r2SCAN+rVV10 run on α-In2Se3-type In2Se2Te monolayer ordered Se-In-Se-In-Te upward, the polar form is the one with its fourfold metal below, uniform polarization reversal at fixed lattice, at the transition state (remark: not checked against measurements; rough, as the gap is nearly or fully closed) finished: d_min(In–Se) for In with CN = 6 = 2.63 Å, maximum In-Se distance for In with 6 neighbors = 3.53 Å, d_min(In–Te) for In with CN = 6 = 2.80 Å, maximum In-Te distance for In with 6 neighbors = 2.87 Å